zircon (ZrSiO4), tungsten incorporated on the zirconium sublattice (WZr) by HSE => nearest-neighbor W-O distance (charge state +2) 1.98 angstrom, off-centre displacement of the W atom at charge +2 0.00 angstrom, nearest-neighbor W-O distance (charge state +1) 2.07 angstrom, off-centre displacement of the W atom at charge +1 0.00 angstrom, nearest-neighbor W-O distance (charge state 0) 2.05 angstrom, off-centre displacement of the W atom at charge 0 0.19 angstrom